First-principles data

We ran r2SCAN meta-GGA on V2AlC MAX phase in P63/mmc (at 300 K) and found that its median speed (heat carriers along the best direction) is 2.5 km/s and its median lifetime (heat carriers along the best direction) is 24 ps.
We ran r2SCAN meta-GGA on ZnP in P-1 (at 600 K) and found that its median speed (heat carriers along the best direction) is 2.4 km/s and its median lifetime (heat carriers along the best direction) is 6.5 ps.
We ran r2SCAN+rVV10 on GeS in P2_1/m (calculated at 600 K) and found that its median speed (heat carriers along the worst direction) is 1.4 km/s and its median lifetime (heat carriers along the worst direction) is 11 ps.
When BaGdAgS3 in Cmcm (at 300 K) is calculated with r2SCAN+rVV10, the median speed (heat carriers along the best direction) is 1.7 km/s and the median lifetime (heat carriers along the best direction) is 9.9 ps.
When Sr4N2Se in Cmcm (calculated at 300 K) is calculated with r2SCAN meta-GGA, the median speed (heat carriers along the best direction) is 1.7 km/s and the median lifetime (heat carriers along the best direction) is 1.7 ps.
When Sr2FeCrAsO3 in P4/nmm (at 600 K) is calculated with r2SCAN meta-GGA, the median speed (heat carriers along the worst direction) is 2.2 km/s and the median lifetime (heat carriers along the worst direction) is 14 ps.
When Y2Se2S in Immm (calculated at 300 K) is calculated with r2SCAN+rVV10, the median speed (heat carriers along the best direction) is 1.9 km/s and the median lifetime (heat carriers along the best direction) is 15 ps.
When gamma-MnO(OH) (calculated at 600 K) is calculated with r2SCAN+U, the median speed (heat carriers along the worst direction) is 2.7 km/s and the median lifetime (heat carriers along the worst direction) is 6.0 ps.
When ZnTiNb2O8 (zinc titanium niobium oxide) in P2 (calculated at 300 K) is calculated with r2SCAN meta-GGA, the median speed (heat carriers along the worst direction) is 2.0 km/s and the median lifetime (heat carriers along the worst direction) is 4.7 ps.
We ran r2SCAN meta-GGA on PbCuP2O7 in P2_1/c (calculated at 300 K) and found that its median speed (heat carriers along the worst direction) is 1.1 km/s and its median lifetime (heat carriers along the worst direction) is 9.6 ps.
When ZnV3O7 (zinc vanadium oxide) in P-1 (calculated at 300 K) is calculated with r2SCAN+U, the median speed (heat carriers along the best direction) is 2.2 km/s and the median lifetime (heat carriers along the best direction) is 3.7 ps.
We ran r2SCAN meta-GGA on ZnRuO4 in P2/c (at 300 K) and found that its median speed (heat carriers along the worst direction) is 2.0 km/s and its median lifetime (heat carriers along the worst direction) is 6.9 ps.
We ran r2SCAN meta-GGA on CuPdTeO6 in C2/c (calculated at 300 K) and found that its median speed (heat carriers along the worst direction) is 1.6 km/s and its median lifetime (heat carriers along the worst direction) is 14 ps.
When Sr3CoScO6 (strontium cobalt scandium oxide) in R-3c (calculated at 300 K) is calculated with r2SCAN+U, the median speed (heat carriers along the worst direction) is 2.7 km/s and the median lifetime (heat carriers along the worst direction) is 9.8 ps.
We ran r2SCAN meta-GGA on BaLaCuO2(BO3) in P4bm (calculated at 300 K) and found that its median speed (heat carriers along the worst direction) is 2.2 km/s and its median lifetime (heat carriers along the worst direction) is 10 ps.
When Rb2Pd3S4 (rubidium palladium sulfide) in Fmmm (calculated at 600 K) is calculated with r2SCAN meta-GGA, the median speed (heat carriers along the worst direction) is 1.0 km/s and the median lifetime (heat carriers along the worst direction) is 5.4 ps.
We ran r2SCAN meta-GGA on dolomite-type BaSn(BO3)2 (calculated at 300 K) and found that its median speed (heat carriers along the worst direction) is 1.7 km/s and its median lifetime (heat carriers along the worst direction) is 11 ps.
When GaSiAsSe in P3m1 (calculated at 600 K) is calculated with r2SCAN+rVV10, the median speed (heat carriers along the best direction) is 2.2 km/s and the median lifetime (heat carriers along the best direction) is 21 ps.
When ThNF in R-3m (calculated at 300 K) is calculated with r2SCAN meta-GGA, the median speed (heat carriers along the worst direction) is 1.7 km/s and the median lifetime (heat carriers along the worst direction) is 26 ps.
We ran r2SCAN meta-GGA on CaNb2O6 in C2/m (at 600 K) and found that its median speed (heat carriers along the worst direction) is 2.0 km/s and its median lifetime (heat carriers along the worst direction) is 3.1 ps.
When La3BiO3 in C2/m (at 300 K) is calculated with r2SCAN meta-GGA, the median speed (heat carriers along the worst direction) is 1.3 km/s and the median lifetime (heat carriers along the worst direction) is 15 ps.
We ran r2SCAN+U on Sr2CoO2Cl2 in I4/mmm (at 300 K) and found that its median speed (heat carriers along the best direction) is 2.3 km/s and its median lifetime (heat carriers along the best direction) is 5.9 ps.
We ran r2SCAN+rVV10 on Rb2AgVSe4 (rubidium silver vanadium selenide) in Fddd (calculated at 300 K) and found that its median speed (heat carriers along the worst direction) is 0.89 km/s and its median lifetime (heat carriers along the worst direction) is 5.7 ps.
We ran r2SCAN+rVV10 on AcBrClF in R3m (calculated at 300 K) and found that its median speed (heat carriers along the best direction) is 1.9 km/s and its median lifetime (heat carriers along the best direction) is 6.6 ps.